DFT results

According to PBEsol on HSE06 geometries, a lithium-on-gallium substitution (Li(Ga)) in wurtzite GaN (charge 0, spin 1, about Cs symmetry, nucleus: Ga with 4 N at 1.92 to 1.94 Å, 1.94 Å from the atom with the most spin, mean of 3 alike) (remark: the isotropic part lacks core polarization) has an isotropic ⁶⁹Ga hyperfine coupling a of -35.3 MHz and an axial ⁶⁹Ga hyperfine coupling b (A∥ = a + 2b) of 0.97 MHz.